Crystal & Space group & Functional & Remark & Result \\
\hline
BiAuSeS & R3m, No. 160 & DFT (r2SCAN) & signs depend on the cell's orientation & second-order nonlinear coefficient d$_{22}$ -13.0 pm/V; second-order nonlinear coefficient d$_{31}$ -1.27 pm/V; second-order nonlinear coefficient d$_{33}$ -0.87 pm/V \\
SrSnSi$_{3}$O$_{9}$ & P-6c2, No. 188 & DFT (r2SCAN) & signs depend on the cell's orientation & second-order nonlinear coefficient d$_{22}$ 0.57 pm/V \\
ordered Cd$_{0.25}$Zn$_{0.75}$O & Pmn2$_{1}$, No. 31 & DFT (r2SCAN) & signs depend on the cell's orientation & second-order nonlinear coefficient d$_{33}$ 46.4 pm/V; second-order nonlinear coefficient d$_{31}$ -21.1 pm/V; second-order nonlinear coefficient d$_{32}$ -21.1 pm/V \\
ZnAlON & Pca2$_{1}$, No. 29 & DFT (r2SCAN) & signs depend on the cell's orientation & second-order nonlinear coefficient d$_{33}$ -4.53 pm/V; second-order nonlinear coefficient d$_{31}$ -0.42 pm/V; second-order nonlinear coefficient d$_{32}$ 0.13 pm/V \\
Cs2LiAsO4 & Cmc21 & DFT (r2SCAN) & signs depend on the cell's orientation & second-order nonlinear coefficient d$_{33}$ -1.56 pm/V; second-order nonlinear coefficient d$_{31}$ 1.50 pm/V; second-order nonlinear coefficient d$_{32}$ -0.49 pm/V \\
ordered PbZr$_{0.5}$Ti$_{0.5}$O$_{3}$ & Cm, No. 8 & DFT (r2SCAN) & signs depend on the cell's orientation & second-order nonlinear coefficient d$_{13}$ -9.69 pm/V; second-order nonlinear coefficient d$_{11}$ -8.53 pm/V; second-order nonlinear coefficient d$_{12}$ 3.32 pm/V; second-order nonlinear coefficient d$_{32}$ 2.02 pm/V; second-order nonlinear coefficient d$_{33}$ 1.20 pm/V; second-order nonlinear coefficient d$_{31}$ -0.26 pm/V \\
YScGe$_{2}$O$_{7}$ & C2, No. 5 & DFT (r2SCAN) & signs depend on the cell's orientation & second-order nonlinear coefficient d$_{16}$ -0.94 pm/V; second-order nonlinear coefficient d$_{14}$ -0.55 pm/V; second-order nonlinear coefficient d$_{22}$ -0.42 pm/V; second-order nonlinear coefficient d$_{23}$ 0.28 pm/V \\
zinc-blende aluminum arsenide & - & DFT (r2SCAN) & signs depend on the cell's orientation & second-order nonlinear coefficient d$_{14}$ 26.3 pm/V \\
La$_{4}$Cu$_{4}$O$_{4}$SeS$_{3}$ & P4mm, No. 99 & DFT (r2SCAN) & signs depend on the cell's orientation & second-order nonlinear coefficient d$_{31}$ -0.53 pm/V; second-order nonlinear coefficient d$_{33}$ -0.29 pm/V \\
Ag$_{3}$VSe$_{3}$S & R3m, No. 160 & DFT (r2SCAN) & signs depend on the cell's orientation & second-order nonlinear coefficient d$_{33}$ -11.1 pm/V; second-order nonlinear coefficient d$_{31}$ -6.55 pm/V; second-order nonlinear coefficient d$_{22}$ -0.88 pm/V \\
InAlTe$_{3}$ & Cc, No. 9 & DFT (r2SCAN) & signs depend on the cell's orientation & second-order nonlinear coefficient d$_{33}$ -202 pm/V; second-order nonlinear coefficient d$_{11}$ 82.5 pm/V; second-order nonlinear coefficient d$_{12}$ -60.3 pm/V; second-order nonlinear coefficient d$_{32}$ 47.5 pm/V; second-order nonlinear coefficient d$_{31}$ 40.4 pm/V; second-order nonlinear coefficient d$_{13}$ -2.61 pm/V \\
Al$_{2}$SiSe & I-42d, No. 122 & DFT (r2SCAN) & signs depend on the cell's orientation & second-order nonlinear coefficient d$_{14}$ -42.0 pm/V \\